Calculations on LiPtSnZn (No. 216) with DFT (LDA) yield an elastic constant C44 of 61.36 GPa and a Poisson's ratio (Hill average) of 0.386. Calculations on SrAuAs (P63/mmc) with PET-OMAD-S (machine-learned potential) yield an elastic constant C44 of 29.13 GPa, a Poisson's ratio (Hill average) of 0.260, a longitudinal speed of sound in a polycrystal of 3.651 km/s, a transverse speed of sound in a polycrystal of 2.080 km/s and an elastic Debye temperature of 238.4 K.